Calculated properties

rev-vdW-DF2//r²SCAN+rVV10 predicts that SiF2 on clean α-Al2O3(0001) (coverage 0.73 per nm², reacted: split into Si (on O) and 2 × F (on Al), 2 Si-F bonds opened) (remark: not checked against measurements; other products may be lower) has a ΔE_ads, reactive, from the gas phase (exothermic < 0) of -3.47 eV.
RPBE-D3//r²SCAN+rVV10 gives benzaldehyde adsorbed on α-cristobalite SiO2(101) with 2.4 OSiMe3 and 2.4 OH per nm² (coverage 0.61 per nm², reacted: C8H9O (with CH3 from the surface, on Si)) (remark: not checked against measurements; one of several forms of this termination; other products may be lower) a ΔE_ads, reactive, from the gas phase (exothermic < 0) of -1.64 eV.
r²SCAN+rVV10 gives NO at the CH3-terminated Si(111) surface, one CH3 per topmost Si (coverage 0.87 per nm², reacted: split into N (on Si) and O (on Si), 1 N-O bond opened) (remark: not checked against measurements; other products may be lower) a ΔE_ads, reactive, from the gas phase (exothermic < 0) of -4.29 eV.
RPBE-D3//r²SCAN+rVV10 gives acetic acid adsorbed on hydroxylated monoclinic HfO2(-111), with 2.3 terminal OH, 2.3 bridging OH and 2.3 H2O per nm² (coverage 0.76 per nm², reacted: split into C2H3O2 (on Hf) and H (on O), 1 O-H bond opened) (remark: not checked against measurements; other products may be lower) a ΔE_ads, reactive, from the gas phase (exothermic < 0) of -1.29 eV.
vdW-DF2 gives Ta(NMe2)5 adsorbed on bare Ru(0001) (coverage 0.99 per nm², reacted: split into TaC8H24N4 (on Ru) and C2H6N (on Ru), 1 Ta-N bond opened) (remark: the same calculation in r2SCAN+rVV10 missed its lab check; other products may be lower) a ΔE_ads, reactive, from the gas phase (exothermic < 0) of -0.80 eV.
r²SCAN+rVV10 gives C2H5OH* on an otherwise adsorbate-free Ti(0001) facet (coverage 0.84 per nm², reacted: split into C2H5O (on Ti) and H (on Ti), 1 O-H bond opened) (remark: this method missed its lab check; the slab's magnetism is unchecked; the slab's magnetism is probably much exaggerated; other products may be lower) a ΔE_ads, reactive, from the gas phase (exothermic < 0) of -3.82 eV.